{"formula": "pentavanadium octasulfide", "sg": "C2/m, monoclinic", "case": "ruthenium substitutional on vanadium (Ru_V) (site 1 of 3), 1 in every 10 substituted", "xc": "PBEsol+DMFT", "largest lasting moment of a d shell in the paramagnet [μB]": 1.836, "largest instantaneous moment of a d shell [μB]": 2.328}
{"formula": "NiPt4Fe4Mn", "sg": "P4mm, tetragonal", "case": "gold substitutional on platinum (Au_Pt) (site 3 of 4), doped with 12.5% gold", "xc": "PBEsol+DMFT", "remark": "not the ground state", "largest lasting moment of a d shell in the paramagnet [μB]": 3.734, "largest instantaneous moment of a d shell [μB]": 3.863}